Computed values

Q: What does r2SCAN on r2SCAN+rVV10 geometries give for an m-HfO2 (-111) slab in vacuum (P21/c, 6 cation layers) (bare, doped with 1 Nb for Hf and 1 N for O per 44 Å² cell, dopants in the middle layers) (remark: not checked against measurements)?
A: The solution energy (taking up monoclinic NbON and giving off monoclinic HfO2) is 0.545 eV per Nb and the vacuum-level step change abs(ΔE_vac(doped) − ΔE_vac(undoped)) is 0.06 eV.